compound	system	theory	remark	bulk-referenced electron affinity (average of the two surfaces) [eV]
unsupported 8-cation-layer ZrO2 (110) slab cleaved from the tetragonal P42/nmc phase	indexed with a = 3.6 Å, b = 3.6 Å, c = 5.2 Å, no adsorbates	one-shot HSE06 on r2SCAN+rVV10 orbitals and geometries	not checked against measurements; it may have no barrier to the lower form; only metastable; the k-mesh can miss a band edge	3.06
isolated slab with 8 metal-atom layers built from bulk P21/c HfO2 in the (011) orientation	37 Å² surface cell, 1 × (one O swapped for 2 Cl) on each of the top and bottom faces	one-shot HSE06 on r2SCAN+rVV10 orbitals and geometries	not checked against measurements; the k-mesh can miss a band edge	3.76